SiH2CH3/W(110) by RPBE//rev-vdW-DF2 (remark: the same calculation in rev-vdW-DF2 missed its lab check) → ΔEf (vs. CH4(g), SiH4(g), H2(g)) -1.56 eV
Al(CH3CH(CH2)CH3)Cp adsorbed on Al/Co-terminated CoAl(110) by rev-vdW-DF2 (remark: this method missed its lab check; the program warned about an electronic state) → E_f [reference phases: Al(s), CH4(g), H2(g)] 5.36 eV
CCHCHO/Ir(111) by r²SCAN+rVV10//rev-vdW-DF2 (remark: the same calculation in rev-vdW-DF2 missed its lab check) → ΔEf (vs. CH4(g), H2O(g), H2(g)) 3.31 eV
nitrogen incorporated in place of oxygen in an amorphous oxide of In, Ga and Zn in the atomic ratio 2:1:1, O site, pre-defect bonds 1.86/1.90 Å to Ga and 2.05 Å to In, EF = EC, vs. ½N2 and ½O2 by HSE06 (relaxed in HSE06) (remark: a learned potential made the glass; not checked against measurements, and a related check on crystals missed; one site in one model) → formation energy of the defect in the +1 charge state 5.52 eV, formation energy of the defect in the 0 charge state 4.37 eV, formation energy of the defect in the -1 charge state 4.06 eV
Zn(C2H5)/Rh(111) by rev-vdW-DF2 (remark: this method missed its lab check) → E_f [reference phases: Zn(s), CH4(g), H2(g)] 0.50 eV
SiH3SiH on Si-terminated RhSi(011) in the MnP structure, indexed with b < a < c by r²SCAN+rVV10//rev-vdW-DF2 (remark: the same calculation in rev-vdW-DF2 missed its lab check; some starts fell apart, so it may be short-lived) → formation energy relative to SiH4(g) and H2(g) -1.44 eV
cyclo[C(CH2CH3)CH2CH2CH2CH2CH2] adsorbed on Mo(111) by optB88-vdW//rev-vdW-DF2 (remark: the same calculation in rev-vdW-DF2 missed its lab check) → formation energy relative to CH4(g) and H2(g) 4.77 eV
Ni(PF3) adsorbed on the Ni/Si-terminated NiSi(111) surface by optB88-vdW//rev-vdW-DF2 (remark: the same calculation in rev-vdW-DF2 missed its lab check) → formation energy referenced to solid Ni and gas-phase HF, PH3 and H2 -3.66 eV
CH3CCHC adsorbed on Ni(111) by optB88-vdW//rev-vdW-DF2 (remark: the same calculation in rev-vdW-DF2 missed its lab check) → formation energy relative to CH4(g) and H2(g) 4.19 eV
HfHN adsorbed on the Hf/N-terminated HfN(100) surface by RPBE//rev-vdW-DF2 (remark: the same calculation in rev-vdW-DF2 missed its lab check; the program warned about an electronic state) → E_f [reference phases: Hf(s), NH3(g), H2(g)] 0.02 eV
F interstitial in an amorphous In-Zn mixed oxide (In:Zn = 1:3 by moles of metal), site where it relaxes to a fluoride ion in charge state -1, F coordinated to two Zn atoms at 1.96 and 2.05 Å, EF at the CBM, relative to ½F2 by r²SCAN (remark: a learned potential made the glass; not checked against measurements; one site in one model) → formation energy of the defect in the -1 charge state -2.63 eV
CCHCHCO adsorbed on Ru(10-11) by r²SCAN+rVV10//rev-vdW-DF2 (remark: the same calculation in rev-vdW-DF2 missed its lab check) → ΔEf (vs. CH4(g), H2O(g), H2(g)) 3.49 eV
surface-bound AlFI on aluminum-terminated Al3Ti(110) by rev-vdW-DF2 (remark: this method missed its lab check) → formation energy referenced to solid Al and gas-phase HF, HI and H2 -3.68 eV
CH3C(C)O/Cu(111) by r²SCAN+rVV10//rev-vdW-DF2 (remark: the same calculation in rev-vdW-DF2 missed its lab check) → ΔEf (vs. CH4(g), H2O(g), H2(g)) 4.75 eV
Al(CH3CH(CH2)CH3)(Me-amd) adsorbed on Al/Ni-terminated NiAl(110), Me-amd: N,N'-dimethylacetamidinate by r²SCAN+rVV10//rev-vdW-DF2 (remark: the same calculation in rev-vdW-DF2 missed its lab check) → formation energy referenced to solid Al and gas-phase CH4, NH3 and H2 4.92 eV
SiFI adsorbed on Si-terminated PtSi(011) (axes b < a < c) by RPBE//rev-vdW-DF2 (remark: the same calculation in rev-vdW-DF2 missed its lab check) → ΔE_form (ref. HF(g), SiH4(g), HI(g), H2(g)) -1.82 eV
CH2N(CH)CHC adsorbed on δ-Ni2Si(100) (b < a < c setting) with Ni termination by optB88-vdW//rev-vdW-DF2 (remark: the same calculation in rev-vdW-DF2 missed its lab check) → ΔEf (vs. CH4(g), NH3(g), H2(g)) 6.33 eV
CH3N(CH2)NH2 adsorbed on Co(0001) by optB88-vdW//rev-vdW-DF2 (remark: the same calculation in rev-vdW-DF2 missed its lab check) → ΔEf (vs. CH4(g), NH3(g), H2(g)) 2.49 eV
F at an interstitial site in low-density amorphous InGaZnO4, ρ = 4.75 g cm⁻³, fluoride site at q = -1, bond lengths F–Ga 2.05 Å, F–In 2.24 and 2.31 Å, Fermi level at the CBM, relative to ½F2 by HISS (remark: a learned potential made the glass; not checked against measurements; one site in one model) → formation energy of the defect in the -1 charge state -3.85 eV
SiC adsorbed on Si-terminated C54-TiSi2(111) by r²SCAN+rVV10//rev-vdW-DF2 (remark: the same calculation in rev-vdW-DF2 missed its lab check) → ΔEf (vs. CH4(g), SiH4(g), H2(g)) 1.30 eV
adsorbed atomic Co on Si-terminated CoSi2(111) precovered with 8.1 × 10¹⁴ O atoms/cm², A = 1.12 nm² by rev-vdW-DF2 (remark: this method missed its lab check on clean surfaces; the surface itself rearranges; the layer rearranges into a lower form than its reference; the layer has a lower arrangement that the search missed; the search may have missed a lower arrangement of the layer; may include a further rebuilding of the surface) → formation energy relative to Co(s) -0.73 eV, adsorption energy penalty vs. the clean surface (positive = weaker binding) -0.49 eV
Ta(NH2)F5 adsorbate on an ε-TaN(10-11) slab with N termination by optB88-vdW//rev-vdW-DF2 (remark: the same calculation in rev-vdW-DF2 missed its lab check; a bond is so stretched that an adsorbate may be little more than its pieces; some starts fell apart, so it may be short-lived) → formation energy referenced to solid Ta and gas-phase HF, NH3 and H2 -10.00 eV
SiCl adsorbed on Si-terminated tetragonal MoSi2(112) precovered with 7.3 Si per nm², 1.24 nm² cell by rev-vdW-DF2 (remark: this method missed its lab check on clean surfaces; the surface itself rearranges; the layer rearranges into a lower form than its reference; the search may have missed a lower arrangement of the layer) → ΔEf (vs. SiH4(g), HCl(g), H2(g)) -1.03 eV, adsorption energy penalty vs. the clean surface (positive = weaker binding) 0.07 eV
substitutional N at the O site in amorphous Ga2O3, O site, pre-defect bonds to Ga of 1.90/1.90/1.98 Å, EF = EC, vs. ½N2 and ½O2 by DD-PBE0 (remark: a learned potential made the glass; not checked against measurements, and a related check on crystals missed; a single hole may be bound too weakly; one site in one model) → formation energy of the defect in the 0 charge state 4.59 eV
SiHN(CH3)2 adsorbed on Si-terminated Mo3Si(110) by rev-vdW-DF2 (remark: this method missed its lab check; some starts fell apart, so it may be short-lived) → ΔE_form (ref. CH4(g), NH3(g), SiH4(g), H2(g)) 0.13 eV
CH2NCH2(ads) on β-Mo2N(001) (Mo/N-term.) by RPBE//rev-vdW-DF2 (remark: the same calculation in rev-vdW-DF2 missed its lab check; the program warned about an electronic state) → ΔEf (vs. CH4(g), NH3(g), H2(g)) 2.39 eV
fluorine incorporated in place of oxygen in an amorphous oxide of In, Ga and Zn in the atomic ratio 1:4:1, O site, pre-defect bonds to Ga of 1.88/1.89/2.00 Å, EF = EC, vs. ½F2 and ½O2 by DD-PBE0 (remark: a learned potential made the glass; not checked against measurements; one site in one model; may include the glass's own relaxation; includes a lasting rearrangement of the glass) → formation energy of the defect in the +1 charge state 0.14 eV
interstitial chlorine in amorphous indium gallium zinc oxide (In:Ga:Zn = 1:1:2), at a site where it rests at charge -1 as a chloride ion, with Cl bonded to Zn at 2.42 Å, Zn at 2.57 Å, Zn at 2.78 Å, In at 2.90 Å, Fermi level at the conduction band minimum, against ½Cl2 by DD-PBE0 (remark: a learned potential made the glass; not checked against measurements; one site in one model) → formation energy of the defect in the -1 charge state -0.76 eV
N2_i molecule in a-In-Ga-Zn-O at an In:Ga:Zn atomic ratio of 10:1:1, mean over positions adjacent to cavities, electron chemical potential at the CBM, measured from N2 gas by DD-PBE0 (remark: a learned potential made the glass; not checked against measurements; without dispersion) → formation energy of the defect in the 0 charge state 1.49 eV
Ti(C6H6)(NH3) adsorbed on N/Ti-terminated TiN(100) by optB88-vdW//rev-vdW-DF2 (remark: the same calculation in rev-vdW-DF2 missed its lab check) → formation energy referenced to solid Ti and gas-phase CH4, NH3 and H2 5.03 eV
fluorine incorporated in place of oxygen in an amorphous oxide of In, Ga and Zn in the atomic ratio 4:2:3, on the oxygen site formerly bound to gallium at 1.88 Å, zinc at 2.05 and 2.06 Å and indium at 2.41 Å, Fermi energy at the conduction band edge, with respect to ½F2 and ½O2 by r²SCAN (remark: a learned potential made the glass; not checked against measurements; one site in one model) → formation energy of the defect in the +1 charge state -0.66 eV
Al(CH3)3F adsorbed on Al-terminated RuAl(100) by r²SCAN+rVV10//rev-vdW-DF2 (remark: the same calculation in rev-vdW-DF2 missed its lab check) → formation energy referenced to solid Al and gas-phase CH4, HF and H2 -1.92 eV